DFT results

With r²SCAN, we obtain for Fe₄CoSn₂ (R3̄m, rhombohedral) a density of states within about 0.2 eV of the Fermi energy of 0.437 states/eV per atom, a spin polarization ratio near the Fermi energy of -33.39 % and a maximum site-projected spin moment of 2.839 μ_B.
With vdW-DF2, we obtain for LuCr₄C₄ (I4/m, tetragonal) a density of states within about 0.2 eV of the Fermi energy of 0.811 states/eV per atom.
With r2SCAN+SOC, we obtain for Ru₂AgCu₃ (Amm2, orthorhombic) (-1.5% strain applied along the [001] axis) a density of states within about 0.2 eV of the Fermi energy of 1.042 states/eV per atom, an energy difference ΔE with respect to the unstrained lattice of 1.444 meV per atom and a σ_uniaxial (tensile > 0) of -2.330 GPa.
With optB88-vdW, we obtain for Ta5W4Mo (P4/mmm) (+3% uniaxial strain along [110], other dimensions held) a density of states within about 0.2 eV of the Fermi energy of 0.697 states/eV per atom.
With r²SCAN, we obtain for LuCoGa5 (P4/mmm) a density of states within about 0.2 eV of the Fermi energy of 0.256 states/eV per atom.
Calculations on AuBi (P6₃/mmc, hexagonal) with r²SCAN yield a density of states within about 0.2 eV of the Fermi energy of 0.379 states/eV per atom.
Calculations on CoAuCu₃In (P3m1, trigonal) with GGA-PBEsol yield a density of states within about 0.2 eV of the Fermi energy of 0.817 states/eV per atom, a spin polarization ratio near the Fermi energy of -55.52 % and a maximum site-projected spin moment of 1.347 μ_B.
Calculations on dihafnium sulfide (P6₃/mmc, hexagonal) (-2.4% strain applied along the [11̄00] axis) with GGA-PBEsol (remark: doubtful) yield a density of states within about 0.2 eV of the Fermi energy of 0.486 states/eV per atom.
Calculations on Mg₃Y₄Ga (P4/mmm, tetragonal) (+3% (001) biaxial strain) with r²SCAN yield a density of states within about 0.2 eV of the Fermi energy of 0.915 states/eV per atom, an energy difference ΔE with respect to the unstrained lattice of 9.692 meV per atom and a mean biaxial stress (tension positive) of 1.911 GPa.
With LDA, we obtain for TiInBr₆ (R3̄, rhombohedral) a density of states within about 0.2 eV of the Fermi energy of 0.358 states/eV per atom.
Calculations on Cd2SnGeAs4 (I-42m) with r²SCAN yield a density of states within about 0.2 eV of the Fermi energy of 0.068 states/eV per atom.
Calculations on Nb₃Ta₂Mo₄ (P3̄m1, trigonal) with r²SCAN (remark: doubtful) yield a density of states within about 0.2 eV of the Fermi energy of 0.675 states/eV per atom.
Calculations on CuSn₃ (Pm3̄m, cubic) (cell parameters taken from CuIn₃) with WC (remark: doubtful) yield a density of states within about 0.2 eV of the Fermi energy of 0.316 states/eV per atom and a mean Fermi velocity ⟨v_F⟩ of 10.10 10⁵ m/s.
Calculations on FePd7 (Fm-3m) (+1.5% biaxial strain in the (110) plane) with LDA yield a density of states within about 0.2 eV of the Fermi energy of 1.349 states/eV per atom, a spin polarization ratio near the Fermi energy of -27.19 %, a maximum site-projected spin moment of 3.296 μ_B, a magnetocrystalline anisotropy energy E_MCA (positive favors an easy axis) of -0.003 meV per atom, a K_u of -0.031 MJ/m³ and an atomic orbital magnetic moment (most magnetic element) of 0.074 μ_B.
Calculations on WAu2Ni2 (C2/m) (on the lattice of WPt2Ni2) with r²SCAN yield a density of states within about 0.2 eV of the Fermi energy of 0.576 states/eV per atom.
With AM05, we obtain for TiNbAs (P4/nmm) (on the lattice of TiNbSb) a density of states within about 0.2 eV of the Fermi energy of 0.764 states/eV per atom.
With GGA-PBEsol, we obtain for V₄W₄Sn (Imm2, orthorhombic) a density of states within about 0.2 eV of the Fermi energy of 0.959 states/eV per atom.
With GGA-PBEsol, we obtain for Mg₂Pt₃Si (R3̄m, rhombohedral) (cell parameters taken from Mg₂Ni₃Si) a density of states within about 0.2 eV of the Fermi energy of 0.251 states/eV per atom.
Calculations on B1 niobium(IV) carbide (shear strain of +2.25% between the [110] and [001] directions) with GGA-PBEsol (remark: doubtful: the differences between the cells may be largely numerical noise or rounding) yield a density of states within about 0.2 eV of the Fermi energy of 0.359 states/eV per atom and a mean Fermi velocity ⟨v_F⟩ of 8.120 10⁵ m/s.
With LDA, we obtain for AlScPt₂Ga₂ (P3̄m1, trigonal) (cell parameters taken from MgScPt₂Ga₂) a density of states within about 0.2 eV of the Fermi energy of 0.427 states/eV per atom.
With HSE, we obtain for WSi8 (I4/mmm) (on the lattice of WAl8) a density of states within about 0.2 eV of the Fermi energy of 0.311 states/eV per atom.
With SCAN, we obtain for HgSnSeTe (P3m1, trigonal) a density of states within about 0.2 eV of the Fermi energy of 0.240 states/eV per atom.
Calculations on Mn₄NiC₂As (P6̄m2, hexagonal) with r2SCAN+rVV10 yield a density of states within about 0.2 eV of the Fermi energy of 0.513 states/eV per atom, a spin polarization ratio near the Fermi energy of -39.33 % and a maximum site-projected spin moment of 2.710 μ_B.
Calculations on Y₃IrAl₃SnGe (P6̄, hexagonal) with GGA-PBEsol yield a density of states within about 0.2 eV of the Fermi energy of 0.258 states/eV per atom.